First-principles data

formula; space group; case; experiment; method; remark; result
AsH3 adsorbed at the bare (110) facet of NiAl; -; coverage 1.08 per nm², reacted: split into AsH (on Al and Ni) and 2 × H (on Ni), 2 As-H bonds opened; -; vdW-DF2; "the same calculation in r2SCAN+rVV10 missed its lab check; other products may be lower"; reactive adsorption energy from the gas (negative if exothermic) -0.59 eV
SiOCH, modeled as methylated amorphous SiO2 with 2.8 Si-CH3 and 1.4 OH per nm²; -; reaction pyrrole → NC4H4* + H* (by N-H scission, opening one of the surface's Si-O bonds), A = 1.45 nm² per cell; -; r2SCAN+rVV10; "this method missed its lab check on barriers; one patch of a glass that a learned potential made; the slab may have a lower form"; "activation barrier (from the adsorbed state) 2.12 eV; transition-state energy (relative to the separated reactants) 1.43 eV"
gaseous WBr3; -; -; -; PBE0-D3(BJ); -; "dipole moment 0.00 D; HOMO energy -6.51 eV; calculated HOMO-LUMO gap 3.42 eV; zero-point energy 6.1 kJ/mol; standard entropy at 298 K 377 J/(mol K)"
AlN(0001), with NH2 on three in four of the top Al atoms and NH3 on the rest; -; band of the antisymmetric N-H stretch of hydrogen-bonded NH3 bonded to Al (3 modes per cell), 1.0 nm² cell; -; r2SCAN+rVV10; "the slab has an unscreened polarization field; rough for a hydrogen-bonded group"; anharmonic wavenumber (Morse estimate) 3125 cm-1
*CH3CHCH2 → *CH3CHCH + *H on Al3Ti(110) (Al-terminated); -; -; -; RPBE//rev-vdW-DF2; -; energy of the transition state relative to the gas-phase reactant 1.18 eV
vapor-phase conversion of NbBr5 and CH3 into NbBr4 and CH3Br by an abstraction mechanism; -; -; -; PW6B95-D3(BJ)//ωB97X-D3(BJ); the same calculation in ωB97M-V missed its lab check on activation energies; activation enthalpy at 298 K (from separated reactants, doublet path) -2.2 kJ/mol
α-Al2O3; R-3c; vacancy of Al next to interstitial H, charge -1, spin 1/2, about C1 symmetry, nucleus: Al with 6 O at 1.75 to 2.08 Å, 1.94 Å from the atom with the most spin; -; DD-PBE0 on HSE06 geometries; the isotropic part lacks core polarization; "isotropic ²⁷Al hyperfine coupling a -15.3 MHz; axial ²⁷Al hyperfine coupling b (A∥ = a + 2b) 1.28 MHz"
SbCl2⁺ formation from gas-phase SbFCl2 (e⁻ + SbFCl2 → SbCl2⁺ + F + 2e⁻); -; -; -; ωB97M-V//ωB97X-D3(BJ); not checked against measurements; thermochemical threshold energy at 0 K 12.93 eV
indium gallium zinc oxide; R3m, No. 160; substitutional Mg on the Zn site, ordered structure, neutral defects, concentration 1 × 10²⁰ cm⁻³, directionally averaged; -; HSE06 (partly with r2SCAN force constants) + T-matrix and Boltzmann transport; "the same calculation in r2SCAN missed its lab check; the real, disordered material conducts heat much less well"; "lattice thermal conductivity at 300 K (free paths limited by boundaries to 20 nm) 5.53 W/(m K); lattice thermal conductivity at 300 K (free paths limited by boundaries to 100 nm) 9.93 W/(m K); lattice thermal conductivity at 300 K (free paths limited by boundaries to 1000 nm) 17.0 W/(m K)"
conversion of adsorbed N2H4 and adsorbed oxygen into adsorbed NH2NH and adsorbed OH on Ru(10-11); -; -; -; optB88-vdW//rev-vdW-DF2; "the same calculation in rev-vdW-DF2 missed its lab check; the barrier may be too low, as DFT didn't follow the whole path"; activation barrier from the separately adsorbed reactants 0.55 eV
a Si vacancy near the interface of pseudomorphic Si0.75Ge0.25 on Si(001); -; 7.6 Å into the Si0.75Ge0.25 from interface 1, at a site bonded to 1 Ge + 3 Si; -; HSE06; "one site in one model; one charge is only metastable; this method missed its lab check"; "vertical level above valence band of Si0.75Ge0.25 (charge +1 to 0) 0.06 eV; relaxation energy after the vertical transition (charge +1 to 0) 0.20 eV; mass-weighted displacement ΔQ between the charge states (+1/0) 4.8 amu^½ Å"
gallium nitride; -; substitutional C on the Ga site; GaN (P63mc): defect level below the conduction band 0.4 eV (for C, donor, tentatively Ga site); HSE06 + a hydrogenic model with r2SCAN's band mass; "the host's gap may be too narrow; this method missed its lab check"; "transition level above valence band (+1/0) 3.19 eV; transition level below conduction band (+1/0) 0.03 eV"
the gas-phase reaction BH2OH → BHOH + H; -; -; -; CCSD(T)//PBE0-D3(BJ); not checked against measurements; reaction enthalpy at 298 K 434.9 kJ/mol
TaN; P-62m; r2SCAN structure; -; PBEsol + Boltzmann transport with a constant relaxation time; "the same calculation in r2SCAN missed its lab check on Hall coefficients for a constant mean free path; the mean Hall coefficient's sign depends on the scattering that is assumed"; "ordinary weak-field Hall coefficient at 295 K (negative if electron-like) (field along a) 5.45 ×10⁻¹⁰ m³/C; ordinary weak-field Hall coefficient at 295 K (negative if electron-like) (field along c) -0.885 ×10⁻¹⁰ m³/C; ordinary weak-field Hall coefficient at 295 K (negative if electron-like) (averaged over directions) 3.34 ×10⁻¹⁰ m³/C"
scandium trialuminide; Pm-3m, No. 221; freestanding [110]-oriented nanowire, 0.47 nm in diameter,, wire stoichiometry Al4Sc2, 6 atoms in the 1D unit cell; -; r2SCAN; -; "share of the bulk's bonds lost in the ideal cut (bonds of up to 3.47 Å) 56 %; share of undercoordinated atoms in the ideal cut 100 %"
gaseous FeS2; -; name: iron disulfide; -; r2SCAN-D4//ωB97X-D3(BJ); not checked against measurements; anion vertical detachment energy 3.50 eV
amorphous oxide of In and Zn in the atomic ratio 1:3; -; "O atom (neighbours Zn at 1.93 Å (which has 4 O), Zn at 2.08 Å (4 O), In at 2.13 Å (4 O), In at 2.48 Å (6 O); 1.81 Å from the defect) at an O vacancy (charge +2; the missing O was bonded to 4 In; nearest metals In at 2.2 Å, In at 2.5 Å, In at 2.6 Å, In at 2.6 Å and Zn at 2.9 Å)"; -; LAK on r2SCAN geometries; "such values missed their lab check; a learned potential made the glass"; "quadrupole coupling C_Q of ¹⁷O -2.01 MHz; field-gradient asymmetry η 0.39"
ionizing collision of an electron with a free InHFCl molecule producing InHCl + F⁺ + 2e; -; -; -; B2GP-PLYP-D3(BJ)//ωB97X-D3(BJ); not checked against measurements; thermochemical threshold energy at 0 K 22.11 eV
the reactant complex of the gas-phase ligand exchange Rh(CH2CHCH2)3 + AlCl3 → Rh(CH2CHCH2)2Cl + Al(CH2CHCH2)Cl2; -; singlet; -; ωB97M-V//ωB97X-D3(BJ); not checked against measurements; enthalpy at 298 K relative to the separated reactants -74.3 kJ/mol
amorphous 2:1:1 indium-gallium-zinc oxide; -; In atom (bonded to 6 O at 2.16 to 2.26 Å), quenched structure 2, no defects; -; r2SCAN; "such values missed their lab check, which had only other elements; a learned potential made the glass"; "quadrupole coupling C_Q of ¹¹⁵In 73 MHz; field-gradient asymmetry η 0.26"
wurtzite-phase AlN (0001) layer between two grounded C-terminated TiC (111) contacts; -; thickness 8 cation planes, B1-TiC strained in plane to the ferroelectric, atomically sharp interfaces, monodomain; -; RPBE on r2SCAN+rVV10 geometries; "the same calculation in r2SCAN+rVV10 missed its lab check; includes any change in the interface's bonding"; change in the electron barrier on polarization switching (pointing away from the electrode minus toward it) -2.48 eV
a-InGaZnO (In:Ga:Zn = 3:1:1) with one O atom replaced by F; -; former O site (4 × In, originally 2.12, 2.24, 2.34, 2.37 Å), EF at CB edge, vs. 1/2 F2 and 1/2 O2; -; HISS; "a learned potential made the glass; not checked against measurements; one site in one model; a lower form of another sort isn't counted"; formation energy (charge +1) -0.99 eV
Au; Fm-3m; in tension along [111], other stresses relaxed; -; r2SCAN; past the first instability in r2SCAN; "stiffness of the softest long-wavelength acoustic wave (at 7.5% tensile strain) -5.9 GPa; stiffness of the softest long-wavelength acoustic wave (at 10% tensile strain) -10.0 GPa; stiffness of the softest long-wavelength acoustic wave (at 15% tensile strain) -13.3 GPa"
Sc-doped polar orthorhombic (Pca2_1) HfO2 with Sc on 6.25% of cation sites, compensating vacancies on 1.56% and uncompensated vacancies on 1.56% of the O sites; -; mechanically free, single SQS configuration Hf30Sc2O62, uniform polarization flip, spacer layers turn polar and polar layers turn into spacers; -; PBEsol; not checked against measurements; "energy of the reversed state relative to the start, with the dopants left in place 10.1 meV per formula unit; spontaneous polarization (half the charge switched along c) 54.3 μC/cm²"
parallel bilayer of SnS2 on HfS2 midway between AbC AbC and AbC BcA stacking; -; stacking sequence read from the bottom up, capital letters denote anions, lattice-matched by strain; -; optB86b-vdW; "not checked against measurements; sensitive to the choice of valence shells"; "energy relative to AbC AbC stacking 21.50 meV per unit cell; interlayer spacing between the facing atomic planes 3.103 Å"
(001) SrTiO3/SrHfO3 perovskite SL; -; 1 and 1 cation planes in turn, stress-free, space group Pc, pseudocubic axes a ≤ b, single domain at 0 K and fixed strain; -; LDA; "the same calculation in r2SCAN+rVV10 missed its lab check; the cell is polar, so this may be a frozen ferroelectric's response; its symmetry isn't settled; omits the quantum motion that keeps real SrTiO3 non-polar"; "lower bound on the mean static permittivity 54; static permittivity normal to the layers 47.0; lower bound on the static permittivity along a 58; lower bound on the static permittivity along b 58; static permittivity along c 47.0"
the reaction Ir(chd)* → Ir* + chd* on Ir(111); -; chd: 1,3-cyclohexadiene; -; harmonic transition-state theory on r2SCAN+rVV10//rev-vdW-DF2; "the same calculation in rev-vdW-DF2 missed its lab check on barriers; DFT didn't follow the whole path"; "log10 of the forward rate constant in s⁻¹ (200 °C) 1.4; log10 of the forward rate constant in s⁻¹ (300 °C) 3.1; log10 of the forward rate constant in s⁻¹ (400 °C) 4.3; log10 of the backward rate constant in s⁻¹ (300 °C, per site at unit coverages) 8.3"
the aqueous cleavage of the Ge-Si bond of Ge(SiH3)(OH)2-SiH3 (a cluster model of SiGe) by water (helped by NH3); -; 3 further explicit waters, etchant at 1 mol/L, associative path; -; PBE0-D3(BJ)/SMD//B3LYP-D4; "this method missed its lab check; ωB97M-V's barriers for Ge and SiGe are far above those from measured etch rates"; "Gibbs energy barrier at 25 °C (largest rise from the reactants or any minimum reached first) 103.3 kJ/mol; log10 of the Eyring rate per bond in s⁻¹ (25 °C, 1 mol/L of etchant) -5.3"
polar o-Hf0.5Zr0.5O2 with 3.12% of the cations replaced by Ca and 1.56% of the O sites left vacant as compensation; -; biaxially strained (+2%) (111) film, one Zr16Hf15CaO63 special quasi-random supercell, monodomain state, direction 1 the long axis and direction 3 the polar axis, with P measured from fluorite; -; r2SCAN+rVV10; not checked against measurements; "elastic constant C44 78 GPa; elastic constant C55 66 GPa; elastic constant C66 101 GPa"
oxygen vacancy in amorphous In–Ga–Zn–O (In:Ga:Zn = 5:1:6); -; averaged over sites; -; HSE06 (relaxed in HSE06); "a learned potential made the glass; probably too shallow; leaves out levels buried in the valence band, so may be too shallow; some of its traps are shallow in r2SCAN, and may ionise in a larger cell"; filled Kohn-Sham defect level relative to the conduction band minimum (charge 0) -1.10 eV
3C polytype of SiC (F-43m) in which tellurium substitutes for 0.926% of the carbon atoms (4.5×10²⁰ dopants per cm³); -; neutral dopants on a regular lattice, r2SCAN cell of the dopant-free crystal, SOC off; -; TASK on r2SCAN geometries; not checked against measurements; "shift of the valence band edge on doping (aligned at the host's cores) 0.001 eV; spectral weight kept by the valence band edge 97 %; share of the valence band edge on Te 2.5 %; shift of the conduction band edge on doping (aligned at the host's cores) -0.115 eV; spectral weight kept by the conduction band edge 97 %; share of the conduction band edge on Te 1.7 %"
gas-phase reaction HfF4(NHMe2) → HfF4 + HNMe2; -; -; -; a collision-limit estimate on CCSD(T)//PBE0-D3(BJ); not checked against measurements; "log10 of an upper bound on the high-pressure rate constant in s⁻¹ (200 °C) 4.8; log10 of an upper bound on the high-pressure rate constant in s⁻¹ (300 °C) 7.1; log10 of an upper bound on the high-pressure rate constant in s⁻¹ (400 °C) 8.7"